[HSE06//r2SCAN+rVV10] rearranged bare monoclinic HfO2(001) after replacement of 5.7 O/nm² with 2 F each, reaction O(surface) + 2 HF(g) → 2 F(surface) + H2O(g), in-plane supercell area: 1.05 nm2 (remark: not checked against measurements): ΔEr averaged over coverage from 0 to this value = -2.18 eV, mean ΔE_rxn from 2.8 nm⁻² up to this coverage = -1.81 eV
[harmonic transition-state theory on rev-vdW-DF2] HCOOH(ads) → COOH(ads) + H(ads) on the Cu(111) surface (remark: this method missed its lab check on barriers): log10(kf/s⁻¹) at 200 °C = 1.6, log10(kf/s⁻¹) at 300 °C = 3.5, log10(kf/s⁻¹) at 400 °C = 4.8, log10 of the reverse reaction rate per site in s⁻¹ at unit coverages and 300 °C = 6.7, log10 of the reactive uptake coefficient per gas-surface collision at T = 300 °C = -9.0